Calculated properties

| Crystal | Space group | Theory | Result |
|---|---|---|---|
| HoNbO₃ | Pca2₁, no. 29 | r²SCAN+U | volume 12.6 A^3/atom |
| Sb₂Te₅ | R-3m, no. 166 | vdW-DF-cx | density 6.87 g cm⁻³; E_compound − E_competing phases 83 meV atom⁻¹; density of states at the Fermi level 0.70 per eV per atom |